| compound | space group | system | theory | remark | magnetic moment [Bohr magnetons per atom] |
|---|---|---|---|---|---|
| Cs1 Fe1 S2 | Immm | +0.5% strain applied along the [010] axis | GGA-PBEsol | - | 0.00 |
| Ba1 Bi1 Fe1 O6 Sr1 | F-43m | - | rVV10+U | not the ground state | 0.35 |
| Mo1 O4 Se1 | P2/m | - | GGA-PBE | - | 0.00 |
| Cr1 F2 O2 Sb1 | C2/c | - | r²SCAN | - | 0.00 |
| Co6 Cu5 Ru3 | P3m1 | - | GGA-PBEsol | - | 0.54 |
| Co3 Li1 O6 | C2/m | biaxial ε∥ = +2%, (001) plane | GGA-PBEsol | - | 0.20 |
| Mn1 Te1 | P63/mmc | - | HSE | - | 2.07 |
| Au3 Fe2 Ni3 | P-4m2 | - | vdW-DF-cx | - | 1.00 |